First-principles data

We ran LAK on r2SCAN geometries on an In atom (bonded to 5 O; 3.04 Å from the defect) at interstitial H (charge -1; as a hydroxyl; nearest metals Ga at 2.5 Å, Zn at 2.7 Å, In at 3.0 Å, In at 3.2 Å and Zn at 3.6 Å) in InGaZnO₄ in the amorphous state (remark: such values missed their lab check, which had only other elements; a learned potential made the glass; metals trap two of the electrons, and in HSE06 such forms are almost never as stable as charge +1; includes a lasting rearrangement of the glass) and found that its ¹¹⁵In C_Q is -352 MHz.